Task: estimate the DFT-r2SCAN result for the (101) surface of HfMnAu4 in P4/mmm (9.6 Å film).
Answer: total magnetic moment per atom 0.7 Bohr magnetons per atom

Task: estimate the r2SCAN+SOC result for Rb$_{2}$HgGeSe$_{4}$ in I$\bar{4}$ (remark: doubtful: it includes the strain energy of another functional's geometry).
Answer: E$_{form}$ -0.8 eV atom⁻¹

Task: estimate the DFT-HSE06 result for V$_{Sb}^{×}$ (4-fold site) in calcium rhodium indium antimonide (Ca$_{2}$Rh$_{4}$InSb$_{3}$) in P$\bar{4}$m2 (30-atom cell, from the pure elements) (remark: doubtful: it includes the strain energy of another functional's geometry).
Answer: formation enthalpy 2.6 eV

Task: estimate the DD-r2SCANH result for P substituting for O (site 5 of 5) in H2CuSeO5 in P-1 (1 in 20).
Answer: calculated highest occupied to lowest unoccupied eigenvalue gap 2.371 eV, total spin magnetic moment of the cell 5 μ_B and maximum site-projected spin moment 0.825 μ_B

Q: What does DFT-PBEsol give for Ge$_{i}^{×}$ in Ge$_{5}$Si$_{2}$C$_{9}$ in Pm (32-atom cell)?
A: The density of states within about 0.4 eV of the Fermi energy is 0.132 states/eV per atom.

Task: estimate the r2SCAN+SOC result for the (010) face of Ti$_{3}$AuAl$_{2}$ intermetallic in Cmmm (5.9 Å film).
Answer: density of states within about 0.2 eV of the Fermi energy 1.278 states/eV per atom

Task: estimate the r2SCAN+D3(BJ) result for V$_{S}^{×}$ (site 10 of 10) in hafnium zirconium titanium sulfide (Hf$_{2}$Zr$_{2}$TiS$_{10}$) in Cm (30-atom cell, from the pure elements).
Answer: formation enthalpy 3.7 eV

Q: What does DFT-PBEsol give for iridium indium oxide (IrIn$_{2}$O$_{6}$) in P4$_{2}$/mnm (remark: doubtful)?
A: The E$_{form}$ is -1.2 eV atom⁻¹.

Task: estimate the PET-OMat-S (machine-learned potential) result for As$_{S}$ in beryllium cadmium sulfide (BeCd$_{3}$S$_{4}$) in P$\bar{4}$3m (1 in 16).
Answer: ΔE$_{sub}$ 2.1 eV

Q: What does vdW-DF2 give for a two-dimensional crystal of calcium bismuth sulfide (CaBi$_{2}$S$_{4}$) in R$\bar{3}$m (1 layer)?
A: The IP is 7.0 eV.

Q: What does GAM give for P substituting for O in Ti4Cu2O in Fd-3m (1 in 4)?
A: The density of states within about 0.4 eV of the Fermi energy is 1.026 states/eV per atom, the spin polarisation of the electronic states near the Fermi level is -2.58 %, the total spin magnetic moment of the cell is 3.906 μ_B and the maximum site-projected spin moment is 0.239 μ_B.

Task: estimate the DFT-r2SCAN result for the (100) surface of CuCd2InS4 in I-42m (14.1 Å film).
Answer: calculated min. direct gap 1.173 eV

Task: estimate the PBEsol0 result for Mg6S5Se in C222.
Answer: calculated bandgap 4.8 eV

Q: What does DFT-HSE06 give for the (010) face of lithium thallium zinc selenide (LiTlZnSe$_{2}$) in C2/m (4.1 Å film)?
A: The calculated bandgap is 3.2 eV.

Q: What does LC-ωPBE give for a neutral S vacancy in Zn4STe3 in R3m (32-atom cell)?
A: The calculated largest E$_{g}$ near the Fermi energy is 6.277 eV and the calculated highest occupied to lowest unoccupied eigenvalue gap is 6.277 eV.

Q: What does DFT-PBEsol give for Cs$_{2}$CuBrCl$_{6}$ in I4/mmm?
A: The effective mass of electrons is 0.27 m0.

Task: estimate the DFT-PBEsol result for the (100) face of Pu$_{2}$Ni$_{2}$Sn intermetallic in P4/mbm (7.0 Å film) (remark: not the ground state).
Answer: density of states within about 0.2 eV of the Fermi energy 3.305 states/eV per atom, spin polarisation of the electronic states near the Fermi level 88.15 % and maximum site-projected spin moment 4.965 μ_B

Task: estimate the DFT-PBEsol result for Ti5MoCu2 in I4/mmm.
Answer: density of states within about 0.4 eV of the Fermi energy 1.300 states/eV per atom

Task: estimate the DFT-r2SCAN result for a neutral Rb-on-Sr antisite in Rb2SrCaAs2 in P-4m2 (24-atom cell, from the pure elements).
Answer: formation enthalpy 2.9 eV

Task: estimate the r2SCAN+D4 result for the (11$\bar{2}$0) face of barium bismuth oxide (BaBi$_{2}$O$_{6}$) in P$\bar{3}$1m (11.2 Å film).
Answer: E$_{vac}$ − E$_{CBM}$ 5.7 eV

Q: What does DFT-HSE06 give for Sr2Rh3Sb4 in Fmmm?
A: The density of states within about 0.2 eV of the Fermi energy is 0.502 states/eV per atom.

Q: What does vdW-DF-cx give for the (11$\bar{2}$0) face of Ir$_{2}$PdNi intermetallic in R$\bar{3}$m (6.7 Å film)?
A: The density of states within about 0.2 eV of the Fermi energy is 1.827 states/eV per atom.

Q: What does DFT-r2SCAN give for the Hg$_{2}$Zn$_{2}$S$_{3}$Te (11$\bar{2}$0) surface in P3m1 (4.0 Å film)?
A: The IP is 5.9 eV.

Task: estimate the DFT-r2SCAN result for Bi$_{V}$ in a sheet of titanium vanadium selenide (TiV$_{2}$Se$_{6}$) (1 in 6) (remark: doubtful).
Answer: WF 5.3 eV

Task: estimate the AM05 result for the (10$\bar{1}$0) face of tantalum chromium aluminum carbide (TaCrAlC) in P6$_{3}$mc (7.7 Å film) (remark: doubtful).
Answer: WF 3.9 eV

Task: estimate the DFT-HSE06 result for V$_{O}^{×}$ (next to 3 Ga and 1 In) in indium gallium tin oxide (In$_{2}$Ga$_{2}$SnO$_{8}$) in C2/m (39-atom cell, from the pure elements) (remark: doubtful: the cell isn't fully relaxed).
Answer: formation enthalpy 3.6 eV

Task: estimate the DFT-PBEsol result for the (101) face of Ta$_{4}$WMn$_{5}$ intermetallic in P4/mmm (11.8 Å film).
Answer: γ$_{surf}$ 3.7 J m-2

Q: What does r2SCAN+D3(BJ) give for Zr substituting for Hf in Hf2Mo3Si in P63/mmc (25% Zr)?
A: The density of states within about 0.4 eV of the Fermi energy is 0.670 states/eV per atom.

Q: What does DFT-PBEsol give for the (010) face of lanthanum aluminum silicide (La$_{3}$Al$_{3}$Si) in Imm2 (4.4 Å film)?
A: The γ$_{surf}$ is 1.2 J m-2.

Q: What does SCAN+rVV10 give for a neutral C-on-S antisite in Hf4C3S in P63/mmc (48-atom cell)?
A: The density of states within about 0.4 eV of the Fermi energy is 0.183 states/eV per atom.

Task: estimate the DFT (LDA) result for a (10$\bar{1}$0)-oriented film of Ta$_{2}$Co$_{3}$Sn intermetallic (about 13 Å thick (on the ordered crystal's own axes)).
Answer: density of states within about 0.2 eV of the Fermi energy 1.301 states/eV per atom

Q: What does r2SCAN+SOC give for the (100) face of BaCaZnBi$_{2}$ intermetallic in Cmc2$_{1}$ (7.1 Å film) (remark: doubtful: it includes the strain energy of another functional's geometry)?
A: The γ$_{surf}$ is 0.6 J m-2.